DFT results

Compound & Case & Method & Remark & Energy of solution of lanthanum from hexagonal La₂O₃, forming monoclinic HfO₂ [eV per La] & Absolute change on doping in the vacuum-level difference between the two faces [eV] \\
\hline
unsupported 6-cation-layer HfO₂ (001) slab cleaved from the monoclinic P21/c phase & 2×1 cell, bare, doped with 2 La for Hf and 1 O vacancy per 53 Å² cell, dopants in the middle layers & r²SCAN+rVV10 & not checked against measurements; the doped film is only metastable & 1.039 & 0.61 \\